First-principles data

Crystal & Symmetry & Case & Method & Remark & Result \\
\hline
rutile TiO$_{2}$ & - & substitutional iron on the titanium site (Fe$_{Ti}$), charge +2, spin 2, about Cs symmetry, nucleus: O with 1 Fe at 1.90 Å and 2 Ti at 1.95 to 2.00 Å, 1.9 Å from the atom with the most spin, mean of 2 alike & PBEsol on HSE06 geometries & - & isotropic ¹⁷O hyperfine coupling a -1.08 MHz; axial ¹⁷O hyperfine coupling b (A∥ = a + 2b) 2.72 MHz; quadrupole coupling eQVzz/h of ¹⁷O -3.46 MHz; net spin on the atom (in its Voronoi cell) 0.086 electrons \\
ZrPd2 & I4/mmm & r2SCAN structure & LAK & the lattice has imaginary phonons at 295 K in one or more functionals & product ρλ of resistivity and mean free path (constant mean free path, along a) 11.4 ×10⁻¹⁶ Ω m²; product ρλ of resistivity and mean free path (constant mean free path, along c) 22.4 ×10⁻¹⁶ Ω m²; product ρλ of resistivity and mean free path (constant mean free path, from the conductivity's mean over directions) 13.6 ×10⁻¹⁶ Ω m² \\
aqueous cleavage of the B-O bond of [B(OH)F2-OSiH3]⁻ (a cluster model of borosilicate glass) by F⁻ & - & microsolvated by 3 extra waters, 1 mol/L etchant, direct reaction without forming an adduct, not the most favorable path found & r2SCAN-D4/SMD//B3LYP-D4 & this method missed its lab check; continuum solvation is poor at so high a charge & Gibbs energy barrier at 25 °C (largest rise from the reactants or any minimum reached first) 141.1 kJ/mol \\
wurtzite AlN & P6$_{3}$mc & carbon interstitial (C$_{i}$), charge +1, spin 1/2, about Cs symmetry, nucleus: N with 4 Al at 1.86 to 1.91 Å, 3.73 Å from the atom with the most spin, mean of 2 alike & r2SCAN on HSE06 geometries & in a test radical the isotropic part was over 25% off the all-electron value & isotropic ¹⁴N hyperfine coupling a 4.40 MHz; axial ¹⁴N hyperfine coupling b (A∥ = a + 2b) 0.95 MHz \\
zinc-blende BN & - & substitutional iron on the boron site (Fe$_{B}$), most stable geometry for each charge state & r²SCAN & not checked against measurements & isotropic principal value of the elastic dipole (positive if it expands the crystal) (charge -1, Fermi level at the valence band top) 25.9 eV \\
gas-phase reaction TeH(SMe) → Te + MeSH & - & - & CCSD(T)//PBE0-D3(BJ) & not checked against measurements; the products need a change of spin & activation enthalpy at 298 K (one step) 121.9 kJ/mol \\
atomic F adsorbed on bare tetragonal W2N(001), of the β-Mo2N type & - & at an adsorbate coverage of 0.68 per square nanometre & r2SCAN+rVV10 & the clean slab may have lower forms; the surface is metastable, as it has a lower form; a bond of the surface opens & deformation energy of the surface 0.15 eV; interaction energy of the deformed adsorbate and surface -5.64 eV; nonlocal dispersion term of the adsorption energy -0.08 eV; zero-point energy change on adsorption 0.05 eV; highest harmonic wavenumber of the adsorbate 532 cm-1 \\
H interstitial defect near the Al$_{2}$O$_{3}$–Al$_{0.25}$Ga$_{0.75}$N(0001) interface & - & in a-Al$_{2}$O$_{3}$, 1.2 Å from interface 1 with the Ga face (0001) of Al$_{0.25}$Ga$_{0.75}$N, relaxed with 1 O bond(s) at charge +1 and 1 Al bond(s) at charge -1 & HSE06 & one site in one model; a metastable level; the H stays a proton, with its electrons on the stack's own atoms; its depth differs with its charge; this method missed its lab check; includes rebonding & vertical level above valence band of Al0.25Ga0.75N (charge -1 to 0) 0.24 eV; relaxation energy after the vertical transition (charge -1 to 0) 2.61 eV; mass-weighted displacement ΔQ between the charge states (0/-1) 6.3 amu^½ Å \\
GaP & F$\bar{4}$3m & 1/2[1$\bar{1}$0](111) slip, glide-set slip & PBEsol on r2SCAN geometries & not checked against measurements & unstable stacking fault energy (relaxed only along the normal) 3941 mJ/m² \\
OH⁻ + Nb DEA channel of gaseous Nb(OH) & - & - & r2SCAN-D4//ωB97X-D3(BJ) & not checked against measurements & thermochemical threshold energy at 0 K 3.03 eV \\
wurtzite GaN & P6$_{3}$mc & substitutional rhenium on the gallium site (Re$_{Ga}$), most stable geometry for each charge state & HSE06 & not checked against measurements & transition level above valence band (+1/0) 2.86 eV; pressure coefficient of the transition level's height above the valence band (+1/0) 0 meV/GPa; pressure coefficient of the transition level's depth below the conduction band (+1/0) 38 meV/GPa \\
bare W(110) & - & reaction MoOCl4 → MoOCl3* + Cl* at a full inhibitor layer of 3-hexyne (bound by hexyne → C6H9* + ½ H2; 3.4 per nm²), less one molecule per cell,, 1.48 nm² cell, gas at 10 Pa & transition-state theory on optB88-vdW//r2SCAN+rVV10 & not checked against measurements; from a constrained structure, not a true saddle; with estimated vibrations & log10 of the reaction probability per collision (400 °C) 0.0 \\
a single Mo adatom on Ta(110) with Cu in a quarter of its top layer & - & - & transition-state theory on RPBE with r2SCAN+rVV10's prefactor & not checked against measurements; the added element's arrangement is assumed; the prefactor is assumed, and may be tenfold off & rate per path of exchange with a surface atom (25 °C) 120 s⁻¹; rate per path of exchange with a surface atom (100 °C) 16000 s⁻¹; rate per path of exchange with a surface atom (250 °C) 4.5e+06 s⁻¹; rate per path of exchange with a surface atom (400 °C) 1e+08 s⁻¹ \\
an isolated pair of neutral Nb and Os atoms & - & lowest electronic state found, head-on collision, by centre-of-mass energy & scalar-relativistic Hartree-Fock & not checked against measurements; lacks spin-orbit coupling, which matters here & distance of closest approach (at 3 eV) 1.843 Å; distance of closest approach (at 10 eV) 1.606 Å; distance of closest approach (at 30 eV) 1.397 Å; distance of closest approach (at 100 eV) 1.163 Å \\
gaseous GaCl2(hfac) & - & hfac: hexafluoroacetylacetonato & PBE0-D3(BJ) & - & dipole moment 2.99 D; HOMO energy -8.95 eV; theoretical HOMO-LUMO gap 5.13 eV; zero-point energy 185.5 kJ/mol; standard entropy at 298 K 545 J/(mol K); harmonic wavenumber of the strongest infrared band 1251 cm-1 \\
Ca$_{2}$Au$_{2}$Pb & P4/mbm & r2SCAN-relaxed structure & r2SCAN + SOC & - & mean Fermi velocity 7.39 ×10⁵ m/s \\
a-SiO$_{2}$/a-InGaZnO$_{4}$ stack & - & In atom (bonded to 4 O at 1.95 to 2.19 Å; 3.0 Å from the defect's centre; 0.4 Å into the amorphous SiO2 from the interface) at an O vacancy with added F (charge +1; 1.3 Å into the amorphous InGaZnO4 from the interface) in a stack & PBEsol ΔSCF on HSE06 geometries & atoms' shifts narrowly missed their lab check; one small model of the interface; includes a wider rearrangement of the stack & core-level In 3d binding-energy shift (relative to the same atom without the defect) 0.81 eV; initial-state part of the In 3d shift (relative to the same atom without the defect) 0.79 eV; final-state (screening) part of the In 3d shift (relative to the same atom without the defect) 0.02 eV \\
Ti(HN(CH3)2)Cp(NH) adsorbed on N/Ti-terminated TiN(100) & - & - & rev-vdW-DF2 & - & longest C-C bond length within the adsorbate 1.43 Å \\
CaAgBi & P6$_{3}$/mmc & r2SCAN-relaxed structure & r2SCAN + Boltzmann transport with a constant mean free path & this method missed its lab check; without dispersion, so weakly bound layers or chains may lie too far apart; its Fermi surface is small, so slight doping could change this greatly; the mean Hall coefficient's sign depends on the scattering that is assumed; so anisotropic that a polycrystal's value can lie far from the mean & ordinary weak-field Hall coefficient at 295 K (negative if electron-like) (field along a) -339 ×10⁻¹⁰ m³/C; ordinary weak-field Hall coefficient at 295 K (negative if electron-like) (field along c) -211 ×10⁻¹⁰ m³/C; ordinary weak-field Hall coefficient at 295 K (negative if electron-like) (averaged over directions) -297 ×10⁻¹⁰ m³/C \\
dried non-crystalline SiO$_{2}$ with strained, surface-exposed Si and free OH at an areal density of 1.4 nm⁻² & - & C atom (in C4H8O; bonded to 3 H and C) of reacted butanal (inserted into a surface Si-O bond), surface concentration Γ = 0.69 nm⁻² & r2SCAN on r2SCAN+rVV10 geometries & one small patch, and a learned potential made the glass; the surface is metastable, as it has a lower form; other products may be lower & Bader charge of C (ground state) 0.04 e; Bader charge of C (with the core hole, counting its charge) -1.10 e; adsorbate's gain of Bader electrons with the core hole (which overstates the charge transfer) 0.07 \\
one Au atom on free-standing single-layer h-BN with one missing B atom, under 2% biaxial tensile strain & - & - & rev-vdW-DF2 on r2SCAN+rVV10 geometries & not checked against measurements; assumes that the spin changes freely; leaving the opening costs more & barrier to pass through the sheet from where it lands 0.65 eV \\
the gas-phase reaction AlHF2 → AlF + HF & - & - & rev-vdW-DF2//PBE0-D3(BJ) & the same calculation in ωB97M-V missed its lab check on main-group barriers & activation enthalpy at 298 K (one step) 272.0 kJ/mol \\
hexagonal La$_{2}$O$_{3}$ & - & hydrogen–vacancy complex (H$_{i}$–v$_{O}$), charge -2, spin 3/2, on the O site with 4 La at a mean 2.39 Å, about C3v symmetry, nucleus: O with 6 La at 2.68 to 2.83 Å, 6.52 Å from the atom with the most spin, mean of 3 alike & HSE06 & the ground state is unsure & principal ¹⁷O hyperfine value (smallest in size) -1.65 MHz; principal ¹⁷O hyperfine value (middle in size) -1.74 MHz; principal ¹⁷O hyperfine value (largest in size) -2.65 MHz; core-polarization part of the isotropic ¹⁷O hyperfine coupling 0.20 MHz \\
bcc Nb Σ3[1$\bar{1}$0](110)/(114) ATGB & - & - & PBEsol + Landauer transport & the same calculation in r2SCAN missed its lab check & specific resistance 0.548 fΩ m²; mean electron reflection probability (incident from the (110) grain) 50.6 %; mean electron reflection probability (incident from the (114) grain) 51.8 %; Landauer conductance per area 0.9333 ×10¹⁵ S/m² \\